Within PBEsol, La3In4Ge (I4/mcm) is found to have a volume of 27.3 Å^3/atom. Within PBEsol, a neutral Zr-on-Hf antisite in HfZrC2 (P4/mmm) (32-atom cell, from the pure elements) is found to have a formation energy E_f of 0.19 eV. A (101̄0)-oriented surface of C14 TiFe₂ (thickness t = 4.0 Å) was studied in LDA, where its work function equals 4.34 eV. The (001) surface of Y2HfO5 (Cmcm) (5.4 Å film) was studied in PBEsol, where its electron affinity (EA) equals 1.49 eV.